First-principles data

| formula | space group | system | functional | result |
|---|---|---|---|---|
| Hg4S2SeTe | P3m1, #156 | - | DFT-PBE | cell volume per atom 30.3 Å³/atom |
| Ni2CuSn | Pmm2, #25 | - | r2SCAN+rVV10 | density of electronic states g(E) within roughly 0.2 eV on either side of the Fermi level 0.541 states/eV per atom |
| SiSn | P63mc, #186 | -1% uniaxial strain along [1-100] | DFT-PBE | ΔE vs. the undeformed cell 0.884 meV per atom; σ (uniaxial, tension positive) -1.006 GPa |
| YAlO3 | R-3c, #167 | +1.5% uniaxial strain along [0001], other dimensions held | HSE06@PBE | calculated bandgap energy 7.05 eV |
| PtNi3Si4 | Pmc21, #26 | - | PET-MAD-S 1.6 (machine-learned potential) | cell volume per atom 12.8 Å³/atom |
| Gd2TlP2 | Cmc21, #36 | - | PBE+U | cell volume per atom 24.4 Å³/atom |
| NiSi | Pm-3m, #221 | on the lattice of NiGa | DFT-PBE | mean distance to the closest neighbouring atom 2.529 Å; avg. NN distance at the Si site (8 neighbors) 2.529 Å |
| Ge2Sc2Te5 | P-3m1, #164 | +3% uniaxial strain along [1-100] | DFT (LDA) | cell volume per atom 27.6 Å³/atom |